Simulation summary

crystal & symmetry & case & functional & remark & result \\
\hline
monoclinic HfO2 & P21/c & Nb on Hf's site next to Si on Hf's site, net spin 1 μB at charge 0 and 2 μB at charge -1, in a metastable form at charge 0 & r2SCAN & the host also self-traps holes; such energies were too low in their lab check & vertical photoluminescence energy for hole capture at charge -1 2.77 eV; vertical hole photoionization energy of the defect in charge state 0 4.38 eV \\
cubic diamond (carbon) & - & Cr_C, net spin moment: 2 μB for charge 0, 1 μB for charge -1 & HISS & such values missed their lab check & vertical photoluminescence energy for electron capture at charge 0 1.55 eV; E_abs for electron photoemission to the conduction band from q = -1 (vertical) 1.61 eV; vertical photoluminescence energy for hole capture at charge -1 4.41 eV; vertical hole photoionization energy of the defect in charge state 0 4.47 eV \\
2H-tungsten diselenide & - & Ti_W, net spin moment: 0 μB for charge 0, 1 μB for charge -1 & HSE06 & the spin is unsure; such energies were too low in their lab check & vertical photoluminescence energy for electron capture at charge 0 1.26 eV; E_abs for electron photoemission to the conduction band from q = -1 (vertical) 1.30 eV; vertical photoluminescence energy for hole capture at charge -1 0.14 eV; vertical hole photoionization energy of the defect in charge state 0 0.18 eV \\
c-boron nitride & - & Mn_B, net spin moment: 2 μB for charge +2, 1 μB for charge +1 & r2SCAN & such energies were too low in their lab check & vertical photoluminescence energy for electron capture at charge +2 4.44 eV; vertical hole photoionization energy of the defect in charge state +2 0.55 eV \\
zinc-blende ZnSe & F4̄3m & Se_Zn, net spin moment: 1 μB for charge +1, 0 μB for charge 0 & r2SCAN & such energies were too low in their lab check & vertical photoluminescence energy for electron capture at charge +1 1.08 eV; E_abs for electron photoemission to the conduction band from q = 0 (vertical) 1.87 eV; vertical hole photoionization energy of the defect in charge state +1 0.80 eV \\
cubic yttrium oxide & - & Zr_Y, 6-fold O-coordinated Y site, mean distance 2.28 Å, total magnetic moment 1 μB for q = 0 and 0 μB for q = -1, metastable configuration for q = 0 & HSE06 & the host also self-traps holes; such energies were too low in their lab check & vertical photoluminescence energy for hole capture at charge -1 4.09 eV \\
diamond cubic silicon & Fd3̄m & nearest-neighbor Ge_Si–Cuᵢ pair, net spin moment: 0 μB for charge +1, 1 μB for charge 0 & r2SCAN & depends on the cell's size; such energies were too low in their lab check & vertical photoluminescence energy for electron capture at charge +1 0.10 eV; E_abs for electron photoemission to the conduction band from q = 0 (vertical) 0.11 eV; vertical photoluminescence energy for hole capture at charge 0 0.66 eV; vertical hole photoionization energy of the defect in charge state +1 0.68 eV \\
zinc-blende Si₀.₅Ge₀.₅ & F4̄3m & nearest-neighbor B_Ge–Vac_Ge pair, atomically ordered alloy, net magnetization 1 μB/cell (q = 0), 0 μB/cell (q = -1) & r2SCAN & the same atoms are lower as another defect; the spin is unsure; a lower electronic state was found; such energies were too low in their lab check & vertical photoluminescence energy for electron capture at charge 0 0.34 eV; vertical hole photoionization energy of the defect in charge state 0 0.43 eV \\
zirconium silicate & I4₁/amd & Vac_Si, net spin moment: 2 μB for charge 0, 1 μB for charge -1 & DD-r2SCAN & the same atoms are lower as another defect; such values missed their lab check & vertical photoluminescence energy for electron capture at charge 0 3.08 eV; E_abs for electron photoemission to the conduction band from q = -1 (vertical) 6.19 eV; vertical photoluminescence energy for hole capture at charge -1 1.49 eV; vertical hole photoionization energy of the defect in charge state 0 4.60 eV \\
low quartz (silica) & - & nearest-neighbor As_Si–C_O pair, net spin moment: 1 μB for charge 0, 0 μB for charge -1 & DD-r2SCAN & it has rearranged away from the named sites; such values missed their lab check & vertical photoluminescence energy for electron capture at charge 0 2.18 eV; E_abs for electron photoemission to the conduction band from q = -1 (vertical) 4.74 eV; vertical photoluminescence energy for hole capture at charge -1 5.84 eV; vertical hole photoionization energy of the defect in charge state 0 8.40 eV \\
ordered Hf₀.₅Zr₀.₅O₂ & Pc & La_Zr, net spin moment: 2 μB for charge +1, 1 μB for charge 0 & r2SCAN & the same atoms are lower as another defect; one charge would lose its carrier to a band; such energies were too low in their lab check & vertical photoluminescence energy for electron capture at charge +1 3.62 eV \\
HfSiO4 & I41/amd & La on Hf's site, net spin 2 μB at charge +1 and 1 μB at charge 0 & HISS & such values missed their lab check & vertical photoluminescence energy for electron capture at charge +1 5.61 eV; vertical hole photoionization energy of the defect in charge state +1 2.59 eV \\
beta-gallium oxide & C2/m & nearest-neighbor S_O–Vac_O pair, on O bonded to 3 Ga at 1.91 Å on average and O bonded to 3 Ga at 1.91 Å on average, magnetization 1 μB per cell at charge +1 and 0 μB per cell at charge 0, not the lowest-energy form at charge 0 & DD-r2SCAN & one charge is never the lowest (negative U); the host also self-traps holes; such values missed their lab check & vertical photoluminescence energy for hole capture at charge 0 1.93 eV; vertical hole photoionization energy of the defect in charge state +1 5.13 eV \\
cubic zinc sulfide & - & S_Zn, net spin moment: 0 μB for charge 0, 1 μB for charge -1 & HISS & a lower electronic state was found; such values missed their lab check & vertical photoluminescence energy for electron capture at charge 0 0.21 eV; E_abs for electron photoemission to the conduction band from q = -1 (vertical) 2.87 eV; vertical photoluminescence energy for hole capture at charge -1 1.06 eV; vertical hole photoionization energy of the defect in charge state 0 3.71 eV \\
sapphire (alumina) & - & Moᵢ, net spin moment: 2 μB for charge +4, 3 μB for charge +3 & HISS & the same atoms are lower as another defect; an unsure charge correction; such values missed their lab check & vertical photoluminescence energy for electron capture at charge +4 6.29 eV; E_abs for electron photoemission to the conduction band from q = +3 (vertical) 8.73 eV; vertical photoluminescence energy for hole capture at charge +3 0.72 eV; vertical hole photoionization energy of the defect in charge state +4 3.16 eV \\
rutile TiO2 & P42/mnm & Rh on Ti's site, net spin 3 μB at charge +2 and 2 μB at charge +1 & DD-r2SCAN & depends on the cell's size; such values missed their lab check & vertical photoluminescence energy for electron capture at charge +2 2.14 eV \\
4H-silicon carbide & - & vanadium at the Si position neighboring a C vacancy defect, hexagonal-site C plus hexagonal-site Si, spin moment 2 μB at q = +1, 1 μB at q = 0 & HISS & the spin is unsure; such values missed their lab check & vertical photoluminescence energy for electron capture at charge +1 1.26 eV; E_abs for electron photoemission to the conduction band from q = 0 (vertical) 2.40 eV; vertical photoluminescence energy for hole capture at charge 0 1.29 eV; vertical hole photoionization energy of the defect in charge state +1 2.42 eV \\
IGZO & P2/m & nearest-neighbor Ga_Zn–Vac_In pair, cations ordered, In site, first shell of 6 O with mean distance 2.19 Å, m_tot = 1 μB at q = +1 and 2 μB at q = 0, metastable (not lowest-energy) state at q = +1 & HSE06 & may be a broken-symmetry spin state; one charge is never the lowest (negative U); the same atoms are lower as another defect; such energies were too low in their lab check & vertical photoluminescence energy for electron capture at charge +1 1.29 eV; vertical hole photoionization energy of the defect in charge state +1 1.73 eV \\
bixbyite indium oxide & - & Se_O, net spin moment: 1 μB for charge +3, 0 μB for charge +2, metastable defect configuration for charge +2 & HISS & it has rearranged away from the named sites; one charge is never the lowest (negative U); the host also self-traps holes; such values missed their lab check & vertical photoluminescence energy for hole capture at charge +2 0.29 eV; vertical hole photoionization energy of the defect in charge state +3 2.91 eV \\
alpha-germanium & - & nearest-neighbor N_Ge–Oᵢ pair, net spin moment: 1 μB for charge 0, 0 μB for charge -1 & DD-r2SCAN & such values missed their lab check & vertical photoluminescence energy for electron capture at charge 0 0.10 eV; vertical hole photoionization energy of the defect in charge state 0 0.61 eV \\
wurtzite zinc oxide & P6₃mc & Bi_Zn, net spin moment: 1 μB for charge +2, 0 μB for charge +1 & DD-r2SCAN & such values missed their lab check & vertical photoluminescence energy for electron capture at charge +2 1.78 eV; E_abs for electron photoemission to the conduction band from q = +1 (vertical) 3.25 eV; vertical photoluminescence energy for hole capture at charge +1 0.10 eV; vertical hole photoionization energy of the defect in charge state +2 1.57 eV \\
hexagonal germanium dioxide & - & F_O, net spin moment: 1 μB for charge 0, 0 μB for charge -1, metastable defect configuration for charge 0 & DD-r2SCAN & one charge is never the lowest (negative U); it has rearranged away from the named sites; such values missed their lab check & vertical photoluminescence energy for electron capture at charge 0 0.17 eV; E_abs for electron photoemission to the conduction band from q = -1 (vertical) 5.33 eV; vertical photoluminescence energy for hole capture at charge -1 2.49 eV; vertical hole photoionization energy of the defect in charge state 0 7.65 eV \\
beta-silicon nitride & - & nearest-neighbor O_N–Oᵢ pair, 3-fold Si-coordinated N site, mean distance 1.73 Å, total magnetic moment 1 μB for q = 0 and 0 μB for q = -1 & r2SCAN & such energies were too low in their lab check & vertical photoluminescence energy for electron capture at charge 0 2.94 eV; vertical hole photoionization energy of the defect in charge state 0 2.04 eV \\
monoclinic ZrO2 & P21/c & N on O's site, on the O site with 4 Zr neighbours at a mean 2.21 Å, net spin 1 μB at charge 0 and 0 μB at charge -1, in a metastable form at charge 0 & HSE06 & one charge is never the lowest (negative U); the host also self-traps holes; such energies were too low in their lab check & vertical photoluminescence energy for hole capture at charge -1 0.36 eV; vertical hole photoionization energy of the defect in charge state 0 2.68 eV \\